Computed values

Task: estimate the r²SCAN result for lanthanum manganese cobalt germanide (La2Mn3CoGe4) (space group C222).
Answer: formation energy -0.59 eV per atom

Q: What does r²SCAN give for gallium aluminum arsenide (Ga2AlAs3) (space group C2221)?
A: The formation energy is -0.51 eV per atom.